DFT results

BaSrZnMoO6 in R-3m (2 + 2 superlattice) was studied in LDA, where its crystal density equals 6.476 g/cm^3, its mean nearest-neighbor separation equals 2.092 Å, its unit-cell parameter a equals 5.595 Å, its length of lattice vector c equals 27.37 Å, its average distance from Sr to its 12 nearest neighbors equals 2.785 Å and its average distance from Ba to its 12 nearest neighbors equals 2.809 Å.

TaNb$_{5}$C$_{3}$N$_{3}$ in #157 (1:1 superlattice) was studied in PBE, where its calculated E$_{g}$ equals 0.00 eV.

ordered ThSi$_{0.5}$Ge$_{0.5}$Te in #123 (1:1 superlattice) was studied in SevenNet-0 (machine-learned potential), where its E$_{form}$ equals -0.97 eV atom⁻¹.

ordered In$_{0.5}$Ga$_{0.5}$P$_{0.5}$As$_{0.5}$ in #115 (2:2 superlattice) was studied in GFN1-xTB (tight binding), where its second-order elastic constant C$_{44}$ equals 31.96 GPa, its isotropic Poisson ratio (VRH) equals 0.326, its estimated Vickers hardness (empirical correlation) equals 3.956 GPa, its v$_{L}$ (polycrystal) equals 4.541 km s⁻¹, its transverse acoustic velocity v$_{T}$ in polycrystalline form equals 2.309 km s⁻¹ and its θ$_{D}$ from elastic constants equals 265.1 K.

A sheet of MoSeTe was studied in rev-vdW-DF2 (remark: doubtful), where its E$_{vac}$ − E$_{VBM}$ equals 5.78 eV.

Within SevenNet-l3i5 (machine-learned potential), ordered Sn$_{0.25}$Si$_{0.375}$Ge$_{0.375}$ in #6 (1:1 superlattice) is found to have a compression modulus of 62 GPa.

Within PBEsol, TaAg in #129 is found to have an electronic density of states near the Fermi level (within about 0.4 eV) of 0.797 states/eV per atom.

europium digermanide in #191 was studied in r²SCAN, where its maximum spin magnetic moment on a single atom equals 6.445 μB.

CuAu-ordered GaAs$_{0.5}$P$_{0.5}$ in #115 was studied in PBE, where its direction-averaged hole mass m$_{h}$ (harmonic mean) equals 0.121 m0.

Within PET-MAD-S 1.6+D3(BJ) (machine-learned potential), ordered Sn$_{0.5}$Ge$_{0.5}$SSe in #156 (1:1 superlattice) is found to have an E$_{form}$ of -0.36 eV atom⁻¹.

Within PBE, HfZrSnSiO8 in I-4m2 (1 + 1 superlattice) is found to have a direction-averaged hole mass m$_{h}$ (harmonic mean) of 3.593 m0.

Within PBE, anatase-type zirconia in #141 is found to have a static dielectric constant ε$_{0}$ of 16.8. In the lab, ZrO2 (phase not stated) shows a static permittivity of 24.

Within PBE, GdLaO$_{3}$ in #156 is found to have a net magnetic moment μ of 1.40 μB per atom.

Within SCAN, Ba$_{2}$Bi in #139 (remark: doubtful: it includes the strain energy of another functional's geometry) is found to have an E$_{form}$ of -0.90 eV atom⁻¹.

TiCrCoNiSb$_{2}$ in #160 (2:2 superlattice) was studied in SevenNet-l3i5 (machine-learned potential), where its mean atomic volume equals 17.1 Å3/atom.

ordered HfSTe$_{0.5}$Se$_{0.5}$ in #156 was studied in PBE+D3(BJ), where its E$_{form}$ equals -1.38 eV atom⁻¹.

Within PBEsol+D3(BJ), a two-dimensional (2D) nanosheet of bismuth sulfide (bilayer, parallel stacking, S above subsurface S) is found to have an interlayer binding energy E$_{b}$ of the two sheets of 0.655 J/m2.

CuTaO$_{3}$ in #167 was studied in MACE-MPA-0 (machine-learned potential), where its Voigt–Reuss–Hill shear modulus equals 71.91 GPa, its aggregate Young's modulus Y (VRH) equals 193.2 GPa, its second-order elastic constant C$_{11}$ equals 328.4 GPa, its second-order elastic constant C$_{12}$ equals 165.3 GPa, its second-order elastic constant C$_{13}$ equals 154.9 GPa and its second-order elastic constant C$_{33}$ equals 259.2 GPa.

A sheet of Bi2Te3 was studied in rSCAN, where its electron affinity equals 4.27 eV.

ordered TiTa$_{0.5}$Nb$_{0.5}$Mo$_{2}$ in #10 (1:1 superlattice) was studied in PBE, where its crystal density equals 9.521 g/cm^3, its mean nearest-neighbor separation equals 2.723 Å, its unit-cell parameter a equals 2.829 Å, its unit-cell parameter b equals 8.822 Å, its length of lattice vector c equals 5.326 Å and its conventional unit cell angle β equals 98.69 deg.

A two-dimensional (2D) nanosheet of PbHgTe$_{2}$ (two stacked monolayers, same orientation, tellurium over hollow sites) was studied in HSE06 (remark: doubtful: the k-mesh, or the interpolation on it, may be too coarse), where its calculated E$_{g}$ equals 0.65 eV.

A two-dimensional (2D) nanosheet of tin diselenide (2L, parallel orientation, Se eclipsing Se) was studied in HSE06@PBE, where its calculated E$_{g}$ equals 1.37 eV.

A two-dimensional (2D) nanosheet of Sb$_{2}$Se$_{2}$Te (bilayer, 0° twist, Se atop Te) was studied in HSE06@PBE (remark: doubtful), where its electron affinity equals 3.94 eV.

Within r²SCAN+rVV10, HfTiCN in #12 (1:1 superlattice) is found to have an electronic density of states near the Fermi level (within about 0.4 eV) of 0.291 states/eV per atom.